First-principles data

adsorbed ZrCl4 on bare Ni(111), not dissociated, surface concentration 1.20E14 cm-2 by rev-vdW-DF2 → shortest bond from adsorbate Zr to surface Ni 2.27 Å